Within DFT (r2SCAN), Ca4PtAg (P4/mmm) is found to have an interband imaginary permittivity ε″ at 0.5 eV of 24, an interband imaginary permittivity ε″ at 0.75 eV of 32, an interband imaginary permittivity ε″ at 1 eV of 25, an interband imaginary permittivity ε″ at 1.25 eV of 26, an interband imaginary permittivity ε″ at 1.5 eV of 26 and an interband imaginary permittivity ε″ at 2 eV of 12.
Within DFT (r2SCAN), ZnAuF5 (P-1) is found to have a B_0 of 39 GPa.
Within DFT (r2SCAN), Y2Pd12Ga7 (P-3) is found to have a V_zz(Y) of -3.34 ×10²¹ V/m² and a quadrupole asymmetry parameter for yttrium of 0.00.
Tl2PuSnTe4 (P2/m) was studied in r2SCAN+rVV10, where its magnitude of m_s(Pu) with SOC equals 4.60 μB.